DFT results

| crystal | method | remark | result |
|---|---|---|---|
| amorphous As$_{30}$Ge$_{24}$Te$_{46}$ | r²SCAN+rVV10 | a learned potential made the glass; this method failed its lab check; its conductivities tend to be low | Allen-Feldman thermal conductivity (600 K) 0.133 W/(m K) |
| amorphous As$_{27}$S$_{18}$Si$_{6}$Te$_{49}$ | r²SCAN+rVV10 | a learned potential made the glass; this method failed its lab check; its conductivities tend to be low | Allen-Feldman thermal conductivity (600 K) 0.135 W/(m K) |
| amorphous Si$_{0.91}$H$_{0.09}$ (density 2.364 g/cm³) | r²SCAN+rVV10 | a learned potential made the glass; this method failed its lab check; its conductivities tend to be low | Allen-Feldman thermal conductivity (600 K) 0.771 W/(m K) |
| amorphous Si$_{0.89}$Al$_{0.11}$O$_{1.945}$ | r²SCAN+rVV10 | a learned potential made the glass; this method failed its lab check; its conductivities tend to be low | Allen-Feldman thermal conductivity (600 K) 1.15 W/(m K) |
| amorphous Ta$_{0.52}$Ba$_{0.19}$La$_{0.17}$Ge$_{0.12}$O$_{1.985}$ | r²SCAN+rVV10 | a learned potential made the glass; this method failed its lab check; its conductivities tend to be low | Allen-Feldman thermal conductivity (600 K) 0.679 W/(m K) |
| amorphous Si$_{0.43}$N$_{0.27}$C$_{0.21}$H$_{0.09}$ (density 2.811 g/cm³) | r²SCAN+rVV10 | a learned potential made the glass; this method failed its lab check; its conductivities tend to be low | Allen-Feldman thermal conductivity (100 K) 0.513 W/(m K); Allen-Feldman thermal conductivity (150 K) 0.825 W/(m K); Allen-Feldman thermal conductivity (200 K) 1.06 W/(m K); Allen-Feldman thermal conductivity (250 K) 1.23 W/(m K); Allen-Feldman thermal conductivity (400 K) 1.51 W/(m K); Allen-Feldman thermal conductivity (500 K) 1.60 W/(m K) |
| amorphous Ge$_{46}$Te$_{54}$ | r²SCAN+rVV10 | a learned potential made the glass; this method failed its lab check; its conductivities tend to be low | Allen-Feldman thermal conductivity (100 K) 0.166 W/(m K); Allen-Feldman thermal conductivity (150 K) 0.174 W/(m K); Allen-Feldman thermal conductivity (200 K) 0.177 W/(m K); Allen-Feldman thermal conductivity (250 K) 0.179 W/(m K); Allen-Feldman thermal conductivity (400 K) 0.180 W/(m K); Allen-Feldman thermal conductivity (500 K) 0.181 W/(m K) |
| amorphous Mg29Zn29Ga23Hf19 oxide | r²SCAN+rVV10 | a learned potential made the glass; this method failed its lab check; its conductivities tend to be low | Allen-Feldman thermal conductivity (100 K) 0.411 W/(m K); Allen-Feldman thermal conductivity (150 K) 0.566 W/(m K); Allen-Feldman thermal conductivity (200 K) 0.676 W/(m K); Allen-Feldman thermal conductivity (250 K) 0.753 W/(m K); Allen-Feldman thermal conductivity (400 K) 0.873 W/(m K); Allen-Feldman thermal conductivity (500 K) 0.909 W/(m K) |
| amorphous As23Ga23Ge21Se33 | r²SCAN+rVV10 | a learned potential made the glass; this method failed its lab check; its conductivities tend to be low | Allen-Feldman thermal conductivity (100 K) 0.199 W/(m K); Allen-Feldman thermal conductivity (150 K) 0.217 W/(m K); Allen-Feldman thermal conductivity (200 K) 0.225 W/(m K); Allen-Feldman thermal conductivity (250 K) 0.229 W/(m K); Allen-Feldman thermal conductivity (400 K) 0.233 W/(m K); Allen-Feldman thermal conductivity (500 K) 0.234 W/(m K) |
| amorphous Sn$_{0.45}$In$_{0.42}$Zn$_{0.13}$O$_{1.66}$ | r²SCAN+rVV10 | a learned potential made the glass; this method failed its lab check; its conductivities tend to be low | Allen-Feldman thermal conductivity (600 K) 0.932 W/(m K) |
| amorphous Al$_{0.76}$Si$_{0.24}$O$_{x}$N$_{y}$ (N/(N+O) = 0.48) | r²SCAN+rVV10 | a learned potential made the glass; this method failed its lab check; its conductivities tend to be low | Allen-Feldman thermal conductivity (100 K) 0.540 W/(m K); Allen-Feldman thermal conductivity (150 K) 0.869 W/(m K); Allen-Feldman thermal conductivity (200 K) 1.12 W/(m K); Allen-Feldman thermal conductivity (250 K) 1.31 W/(m K); Allen-Feldman thermal conductivity (400 K) 1.62 W/(m K); Allen-Feldman thermal conductivity (500 K) 1.72 W/(m K) |
| amorphous B$_{47}$C$_{53}$ (density 2.710 g/cm³) | r²SCAN+rVV10 | a learned potential made the glass; this method failed its lab check; its conductivities tend to be low | Allen-Feldman thermal conductivity (100 K) 0.474 W/(m K); Allen-Feldman thermal conductivity (150 K) 0.895 W/(m K); Allen-Feldman thermal conductivity (200 K) 1.31 W/(m K); Allen-Feldman thermal conductivity (250 K) 1.66 W/(m K); Allen-Feldman thermal conductivity (400 K) 2.36 W/(m K); Allen-Feldman thermal conductivity (500 K) 2.62 W/(m K) |
| amorphous Ta$_{0.55}$Al$_{0.45}$O$_{2.05}$ | r²SCAN+rVV10 | a learned potential made the glass; this method failed its lab check; its conductivities tend to be low | Allen-Feldman thermal conductivity (100 K) 0.354 W/(m K); Allen-Feldman thermal conductivity (150 K) 0.500 W/(m K); Allen-Feldman thermal conductivity (200 K) 0.609 W/(m K); Allen-Feldman thermal conductivity (250 K) 0.690 W/(m K); Allen-Feldman thermal conductivity (400 K) 0.832 W/(m K); Allen-Feldman thermal conductivity (500 K) 0.881 W/(m K) |
| amorphous In20Ge14Se50S16 | r²SCAN+rVV10 | a learned potential made the glass; this method failed its lab check; its conductivities tend to be low | Allen-Feldman thermal conductivity (600 K) 0.171 W/(m K) |
| amorphous Zr$_{0.84}$Y$_{0.16}$O$_{1.92}$ | r²SCAN+rVV10 | a learned potential made the glass; this method failed its lab check; its conductivities tend to be low | Allen-Feldman thermal conductivity (100 K) 0.501 W/(m K); Allen-Feldman thermal conductivity (150 K) 0.715 W/(m K); Allen-Feldman thermal conductivity (200 K) 0.864 W/(m K); Allen-Feldman thermal conductivity (250 K) 0.967 W/(m K); Allen-Feldman thermal conductivity (400 K) 1.12 W/(m K); Allen-Feldman thermal conductivity (500 K) 1.17 W/(m K) |
| amorphous Hf$_{0.8}$Zr$_{0.11}$Mg$_{0.09}$O$_{x}$N$_{y}$ (N/(N+O) = 0.35) | r²SCAN+rVV10 | a learned potential made the glass; this method failed its lab check; its conductivities tend to be low | Allen-Feldman thermal conductivity (600 K) 0.967 W/(m K) |
| amorphous Sn$_{0.63}$In$_{0.24}$Ga$_{0.13}$O$_{1.815}$ | r²SCAN+rVV10 | a learned potential made the glass; this method failed its lab check; its conductivities tend to be low | Allen-Feldman thermal conductivity (600 K) 0.909 W/(m K) |
| amorphous Ti57Hf26Ta17 oxide | r²SCAN+rVV10 | a learned potential made the glass; this method failed its lab check; its conductivities tend to be low | Allen-Feldman thermal conductivity (600 K) 1.11 W/(m K) |
| amorphous As$_{50}$Sb$_{5}$Sn$_{15}$Te$_{30}$ | r²SCAN+rVV10 | a learned potential made the glass; this method failed its lab check; its conductivities tend to be low | Allen-Feldman thermal conductivity (600 K) 0.166 W/(m K) |
| amorphous Zr$_{0.58}$Hf$_{0.42}$O$_{x}$N$_{y}$ (N/(N+O) = 0.2) | r²SCAN+rVV10 | a learned potential made the glass; this method failed its lab check; its conductivities tend to be low | Allen-Feldman thermal conductivity (100 K) 0.435 W/(m K); Allen-Feldman thermal conductivity (150 K) 0.611 W/(m K); Allen-Feldman thermal conductivity (200 K) 0.742 W/(m K); Allen-Feldman thermal conductivity (250 K) 0.836 W/(m K); Allen-Feldman thermal conductivity (400 K) 0.986 W/(m K); Allen-Feldman thermal conductivity (500 K) 1.03 W/(m K) |
| amorphous Si$_{0.66}$Ca$_{0.34}$O$_{1.66}$ | r²SCAN+rVV10 | a learned potential made the glass; this method failed its lab check; its conductivities tend to be low | Allen-Feldman thermal conductivity (600 K) 0.962 W/(m K) |
| amorphous Sb25Te38Se37 | r²SCAN+rVV10 | a learned potential made the glass; this method failed its lab check; its conductivities tend to be low | Allen-Feldman thermal conductivity (100 K) 0.142 W/(m K); Allen-Feldman thermal conductivity (150 K) 0.149 W/(m K); Allen-Feldman thermal conductivity (200 K) 0.151 W/(m K); Allen-Feldman thermal conductivity (250 K) 0.152 W/(m K); Allen-Feldman thermal conductivity (400 K) 0.154 W/(m K); Allen-Feldman thermal conductivity (500 K) 0.154 W/(m K) |
| amorphous C$_{51}$H$_{29}$O$_{5}$Si$_{15}$ (density 2.197 g/cm³) | r²SCAN+rVV10 | a learned potential made the glass; this method failed its lab check; its conductivities tend to be low | Allen-Feldman thermal conductivity (100 K) 0.391 W/(m K); Allen-Feldman thermal conductivity (150 K) 0.593 W/(m K); Allen-Feldman thermal conductivity (200 K) 0.746 W/(m K); Allen-Feldman thermal conductivity (250 K) 0.862 W/(m K); Allen-Feldman thermal conductivity (400 K) 1.07 W/(m K); Allen-Feldman thermal conductivity (500 K) 1.15 W/(m K) |
| amorphous Al$_{0.4}$Sn$_{0.4}$In$_{0.2}$O$_{1.7}$ | r²SCAN+rVV10 | a learned potential made the glass; this method failed its lab check; its conductivities tend to be low | Allen-Feldman thermal conductivity (100 K) 0.409 W/(m K); Allen-Feldman thermal conductivity (150 K) 0.576 W/(m K); Allen-Feldman thermal conductivity (200 K) 0.699 W/(m K); Allen-Feldman thermal conductivity (250 K) 0.788 W/(m K); Allen-Feldman thermal conductivity (400 K) 0.933 W/(m K); Allen-Feldman thermal conductivity (500 K) 0.978 W/(m K) |